r2SCAN+rVV10 run on Mn₂WSi (Fm3̄m) finished: net magnetic moment = 0.00 μB per atom
r2SCAN+rVV10 run on CsSc₉Hf₅S₂₄ (P2/m) finished: net magnetic moment = 0.00 μB per atom
HSE06 run on Sr₂Be(SO₄)(OH)₂F₂ (C2) finished: net magnetic moment = 0.00 μB per atom
r2SCAN+rVV10 run on Na₄Rh₂As₄H (P4/mnc) finished: net magnetic moment = 0.00 μB per atom
r²SCAN run on NaCo₂O₄ (R3̄m) (remark: the magnetic order is undecided) finished: net magnetic moment = 0.00 μB per atom
r²SCAN run on Ac₃VO₇ (P6₃) finished: net magnetic moment = 0.00 μB per atom
GGA-PBEsol run on SrGeO2 (P21/m) finished: net magnetic moment = 0.00 μB per atom
HSE06 run on Mg₂Hf₃O₈ (P6₃mc) finished: net magnetic moment = 0.00 μB per atom